Computed values

r2SCAN molecular dynamics run on amorphous SiO2 with 4.1 Si-CH3 per nm², one impact of a neutral 25 eV H atom, incident along the normal, aimed at a point 0.1 Å from the highest Si atom, on a line that passes 1.28 Å from H 1.7 Å above the top and 1.40 Å from C 0.8 Å above the top, slab at 0 K, at the moment of the greatest force on the projectile (remark: the pseudopotentials make the closest collision's repulsion too low; one trajectory, not a mean; a learned potential made the glass) finished: projectile–Si nearest-neighbor distance = 0.71 Å, depth of the impinging particle referenced to the topmost atom of the host (positive downwards) = -0.25 Å, projectile kinetic energy = 0.82 eV
r2SCAN with half a core hole run on indium zinc oxide (amorphous, 1 In per 3 Zn), O atom (neighbours Zn at 1.96 Å (which has 4 O), In at 2.08 Å (5 O), In at 2.15 Å (6 O), Zn at 2.26 Å (4 O)), defect-free, quenched sample 5, 1 eV broadening, energy scale calibrated to ZnO's measured peak (remark: such values missed their lab check; a learned potential made the glass) finished: E_onset (O K-edge, σ = 0.25 Mb) = 531.31 eV, absorption-weighted mean photon energy ⟨E⟩ at the O K edge from 528 to 548 eV = 538.24 eV, photon energy of the 1st of 3 absorption maxima at the oxygen K edge = 534.3 eV, O K-edge photoabsorption peak location (no. 2 of 3) = 537.5 eV, O K-edge absorption peak energy (3rd of 3 peaks) = 541.1 eV
r²SCAN run on elemental silicon [Fd-3m, #227], Pd_Si at the 30° Shockley partial, Burgers vector 1/6⟨112⟩, line along ⟨110⟩, glide plane (111), core structure: glide set, with its core atoms paired along the line, one defect per 15.4 Å of line (remark: not checked against measurements) finished: (0/-1) transition level above the bulk valence band maximum for the defect at the dislocation core = 0.54 eV, ε(+1/0) − E_VBM in the bulk = 0.24 eV, ε(0/-1) − E_VBM in the bulk = 0.66 eV
HSE06 run on germanium, substitutional Cr dopant, at the measured lattice, charge -1, spin 3/2, about C3v symmetry, nucleus: Ge with 4 Ge at 2.45 to 2.46 Å, 6.17 Å from the atom with the most spin, mean of 6 alike (remark: may be spin-contaminated; sensitive to the k-mesh) finished: Voronoi spin population of the atom = -0.018 electrons, s-projected spin magnetization within the atom's PAW sphere = -0.001 electrons, p-orbital spin population in the atom's PAW sphere = -0.010 electrons, d contribution to the site's PAW-sphere spin magnetisation = -0.001 electrons
optB88-vdW//rev-vdW-DF2 run on HCHO on CH2CHCH2-precovered Rh(111) (3.0 CH2CHCH2/nm²), 1.01 nm² cell (remark: the same calculation in rev-vdW-DF2 missed its lab check on clean surfaces) finished: E_ad (negative = bound) = -1.10 eV, adsorption energy penalty vs. the clean surface (positive = weaker binding) = 0.01 eV
DD-PBE0 on HSE06 geometries run on rutile germanium oxide [P4_2/mnm, #136], vanadium-on-Ge substitution, charge -1, spin 1, about D2h symmetry, nucleus: Ge with 6 O at 1.84 to 1.93 Å, 2.87 Å from the atom with the most spin, mean of 2 alike finished: nuclear quadrupole coupling constant C_Q of ⁷³Ge = -25.3 MHz, Voronoi spin population of the atom = 0.007 electrons
r²SCAN run on SiC [P63mc], 6H polytype, in tension along [10-10], other stresses relaxed finished: shortest Si–C bond length at peak stress among bonds present in the unstrained crystal = 1.87 Å, max. Si-C interatomic distance at max. stress (zero-strain neighbor list) = 2.23 Å
HSE06 run on monoclinic hafnium dioxide, Pb-on-Hf substitution, charge +1, spin 1/2, about C1 symmetry, nucleus: O with 3 Hf at 2.05 to 2.13 Å, 2.66 Å from the atom with the most spin (remark: the sign means little, as η is near 1) finished: ¹⁷O quadrupole coupling constant = 0.54 MHz, asymmetry parameter η = 0.98